* monoclinic WBeO₄ (P2₁/c): r²SCAN magnetic moment 0.0 μB/atom
* monoclinic MnSb₂Se₄ (C2/m): r2SCAN+rVV10 density ρ 5.58 g/cc, energy relative to the most stable decomposition products -2 meV per atom, atomization energy per atom 3.31 eV atom⁻¹
* hexagonal FeLi₂N (P6/mmm): GGA-PBE magnetic moment 0.0 μB/atom
* tetragonal ordered Cs₀.₅Li₀.₅N₃ (P4/m): r²SCAN density ρ 2.43 g/cc, energy relative to the most stable decomposition products 59 meV per atom, atomization energy per atom 4.02 eV atom⁻¹